DFT results

At the r²SCAN level, Hf2Sc3CsN6 (space group P-3m1) shows a calculated minimum direct band gap of 1.87 eV. According to r2SCAN+rVV10, In2SrSe2 (space group R-3m) has a formation energy from the elements of -1.15 eV atom⁻¹. According to r2SCAN+rVV10, OsTe16S7O56 (space group Pm) (remark: the magnetic order is undecided) has a maximum on-site magnetic moment of 0.64 μB and a saturation magnetic polarisation Js of 0.02 T. At the r²SCAN level, Ti2Sc2KB6O2 (space group P-3m1) shows an average volume per atom of 10.4 Å^3/atom. According to r²SCAN, Mo6N7 (space group Fm-3m) has an average volume per atom of 10.9 Å^3/atom. According to r2SCAN+rVV10, without spin-orbit coupling, at 300 K, LiGaSe2 (lithium gallium selenide) (space group P41212) has a conduction-band density of states effective mass of 0.39 m₀ and a hole density-of-states effective mass of 2.11 m₀. At the r2SCAN+rVV10 level, ordered Hf0.25Ti0.75O2 (space group C222) shows a mass per unit volume of 5.20 g/cm3, an E_hull (compound itself excluded from the hull) of 39 meV atom⁻¹ and a cohesive energy per atom of 7.15 eV atom⁻¹. At the r²SCAN level, a (10-12)-oriented surface of Mo2Ti2GeC3 (space group P63/mmc) shows an electron work function of 3.90 eV. According to r²SCAN, AlCoReSi (space group F-43m) has a net magnetization of 0.00 μB per atom. At the r2SCAN+U level, Ni3CaO6 (space group R-3) shows a bulk elastic modulus of 120 GPa. At the r2SCAN+rVV10 level, MoGa2 (space group Fddd) shows an average volume per atom of 15.0 Å^3/atom. At the r2SCAN+rVV10 level, ordered GeTe0.5S1.5 (space group Cmm2) shows an average volume per atom of 25.6 Å^3/atom. At the vdW-DF3-opt2 level, TiZr3Ba8Se2S14 (space group P4mm) shows a mass per unit volume of 4.37 g/cm3 and an E_hull (compound itself excluded from the hull) of 29 meV atom⁻¹. At the r²SCAN level, Ti4Cs18O17 (space group P21/c) shows a formation energy from the elements of -2.12 eV atom⁻¹. At the r²SCAN level, a neutral Al vacancy (V_Al) in AlLu3O6 (space group R-3) (Al-rich) shows a formation energy of 13.10 eV. According to r2SCAN+rVV10, a (110)-oriented surface of InTlCl2 (space group P213) has a γ_surf of 0.25 J/m^2. At the r²SCAN level, CuPt6IrSi4 (space group P-42m) shows a formation energy from the elements of -0.68 eV atom⁻¹. At the HSE level, MoVBiO7 (space group P21) shows a calculated minimum direct band gap of 2.84 eV and a calculated energy gap including spin-orbit interaction of 2.37 eV. At the r2SCAN+rVV10 level, LiInSeS (space group Pna21) shows a G-modulus of 16 GPa and a Young modulus of 41 GPa. According to r²SCAN, W6Ga2N9 (space group P-62m) has a mass per unit volume of 10.47 g/cm3, an E_hull (compound itself excluded from the hull) of 125 meV atom⁻¹, a cohesive energy per atom of 6.10 eV atom⁻¹ and a DOS at EF of 0.10 per eV per atom. According to HSEsol, HfSc2MgCa2O8 (space group P21/c) has a calculated minimum direct band gap of 5.34 eV, a mass per unit volume of 5.22 g/cm3 and an E_hull (compound itself excluded from the hull) of 33 meV atom⁻¹. According to r2SCAN+U, at the ground state's structure, GaMgBaLiSiN4 (space group I41/a) has a predicted Ce³⁺ 5d level position below the host CBM of 0.80 eV. According to HSE, CaAuBF10 (space group R-3) has a calculated minimum direct band gap of 4.25 eV. At the HSE level, Cd2CO3F2 (space group Pbcn) shows a calculated minimum direct band gap of 4.13 eV, a calculated energy gap including spin-orbit interaction of 4.13 eV, a mass per unit volume of 5.76 g/cm3 and an E_hull (compound itself excluded from the hull) of 46 meV atom⁻¹.